Calculated properties

Compound & Symmetry & Case & Theory & Ionization potential [eV] \\
\hline
Ni$_2$V$_2$O$_7$ (nickel pyrovanadate) & P2$_1$/c, no. 14 & (010)-oriented surface, outermost layer O (out of Ni$_2$O$_5$), subsurface V, O, Ni$_2$O$_4$ (out of Ni$_2$O$_5$) and O, from the bulk band edges & r²SCAN+U & 8.21 \\